Compound  Space group  Method  Result
ZrMgLa2O  P4/mmm  DFT (r2SCAN)  σ_abs/V for a small spherical nanoparticle in water at λ = 400–700 nm 19 μm²/μm³; σ_abs/V for a small spherical nanoparticle in water at λ = 700–1350 nm 6.0 μm²/μm³
LaPd2SiP  I4mm  DFT (r2SCAN)  modulus of rigidity 60.5 GPa; elastic modulus (E) 157 GPa; Poisson ratio 0.30; density ρ 7.61 g/cc; bulk modulus (K) 129 GPa; elastic anisotropy index Aᵁ 0.12
GaKI2  Cm  r²SCAN+rVV10  energy above the convex hull 109 meV atom⁻¹; cohesive energy 2.68 eV atom⁻¹; density ρ 3.85 g/cc; formation energy E_f calculated with spin–orbit coupling (SOC) -0.950 eV atom⁻¹
CdIBr2  P-1  r²SCAN+rVV10  V_zz(Cd) -2.26 ×10²¹ V/m²; (V_xx − V_yy)/V_zz at the Cd site 0.82; V_zz(I) 145 ×10²¹ V/m²; (V_xx − V_yy)/V_zz at the I site 0.02; absolute value of eQV_zz/h at the iodine nucleus 2404 MHz; maximum iodine nuclear quadrupole resonance (NQR) frequency 721 MHz
Mo6MnTe6  C2/m  r²SCAN+rVV10  nearest-neighbour spacing d(Mo–Mo) 2.63 Å; d_NN(Mn–Te) 2.79 Å; d_NN(Mo–Te) 2.79 Å
SnPt2La  P63/mmc  DFT (r2SCAN)  N(E_F) with SOC 0.51 per eV per atom
Au3MgBa6  P21/m  DFT (r2SCAN)  V_zz(Mg) -0.47 ×10²¹ V/m²; (V_xx − V_yy)/V_zz at the Mg site 0.45; absolute value of eQV_zz/h at the magnesium nucleus 2.26 MHz; maximum magnesium nuclear quadrupole resonance (NQR) frequency 0.653 MHz
GaYCaGe  Amm2  DFT (r2SCAN)  germanium 4s occupation number per atom 1.4; mean energy of the filled germanium 4s states measured from the Fermi level -8.62 eV; germanium 4p occupation number per atom 3.3; mean energy of the filled germanium 4p states measured from the Fermi level -2.48 eV